Simulation summary

Mg8TiSi3Se16 (Pm) by WC -> calculated energy gap 1.55 eV
AuFe₂Sc₃ (P4/mmm) by PET-OMat-S (machine-learned potential) -> lowest zone-center optical phonon frequency (negative if imaginary) 69.54 cm⁻¹
CdPb₂S₄Sn (C2/m) by TM -> calculated energy gap 0.41 eV
Co₇Nb₃PtTi (R3m) by PBEsol -> calculated energy gap 0.00 eV